Calculated properties

1. monoclinic Ca2SiO4(001) surface (#15), slab thickness = 14.9 Å: r2SCAN+rVV10 ionization potential (IP) 6.79 eV
2. tetragonal TaPd (#129), gallium at the tantalum position, site fraction 1/16: HSE06 substitution energy -0.17 eV
3. BaMn2PAs (I4mm), Ga substituting for Mn, 1 in 10: PBEsol+DMFT maximum long-time d-shell magnetic moment in the paramagnetic phase 3.791 μB, largest instantaneous d-shell magnetic moment 3.903 μB
4. PdAuIn2, slab model of the (110) surface, thickness ≈ 12 Å, Ag substituted for the outermost In: r²SCAN E_vac − EF 4.75 eV
5. MgZnSe2 (I-42d), Sb substituting for Mg, 1 in 8: r²SCAN substitution energy 4.80 eV
6. hexagonal Sc3CuZn3Si2 (#189): r²SCAN N(E) within ~0.2 eV of EF 0.254 states/eV per atom
7. triclinic La6Sn2Te3S (#2), neutral vacant lanthanum site (next to 3 Sn and 3 Te), 36-atom supercell: PBEsol N(E) within ~0.4 eV of EF 0.502 states/eV per atom
8. orthorhombic Y3CuO (#63), neutral vacant copper site, 30-atom supercell: r2SCAN+rVV10 N(E) within ~0.4 eV of EF 0.771 states/eV per atom
9. Ag2Ga2S3O (C2): r²SCAN ΔE_mix vs. I-42d AgGaS2 and I-42d AgGaO2 27.37 meV atom⁻¹
10. orthorhombic PtPdSi (#38): r²SCAN computed band gap 0.00 eV
11. Ba3Ga2Si2 (Immm), neutral Si vacancy, 35-atom cell: r²SCAN N(E) within ~0.4 eV of EF 0.479 states/eV per atom
12. orthorhombic LaMn2SiN (#63): PBEsol (remark: not the ground state) computed band gap 0.00 eV